Calculated properties

Within r2SCAN+rVV10, the reaction Y-O-H* + ZrCl4 → Y-O-ZrCl3* + HCl (next cycle's ligand exchange; following O-H* + YCp3 → O-Y(C5H5)2* + CpH and then O-Y(C5H5)2* + H2O → O-Y(C5H5)(OH)* + CpH and then O-Y(C5H5)(OH)* + H2O → O-Y(OH)2* + CpH; the grafted Y is bonded to three O and one OH of the surface) on α-cristobalite SiO2(101) with a single-silanol surface concentration of 4.9 × 10¹⁴ cm⁻² (1.63 nm² cell) (remark: a surface group had already gained or lost an atom, unlike in the equation; the starting fragment isn't quite the equation's) is found to have a ZPE correction to the activation energy relative to the adsorbed state of -0.09 eV, a ΔZPE (separated reactants → transition state) of -0.03 eV and a zero-point energy correction to the reaction energy (separated reactants to separated products) of -0.07 eV.
The reaction BCl3 → BCl2* + Cl* (dissociative adsorption) on bare Ge(100) showing the p(2×2) buckled-dimer structure (1.28 nm² cell) was studied in r2SCAN+rVV10, where its ZPE correction to the activation barrier, relative to the adsorbed state equals -0.01 eV, its ZPE(TS) − ZPE(separated reactants) equals 0.00 eV, its ΔE_ZPE of adsorption, prior to reaction equals 0.00 eV and its zero-point energy correction to the reaction energy from the separated reactants to the product equals 0.02 eV.
Within r2SCAN+rVV10, the reaction F* + H* → HF(g) (recombinative desorption) at two top atoms that face each other across a trough (Ge-F and Sn-H) on otherwise H-covered Ge(110) (1.36 nm² cell) is found to have a ZPE contribution to the activation energy of -0.06 eV and a ZPE(separated products) − ZPE(initial state) of 0.01 eV.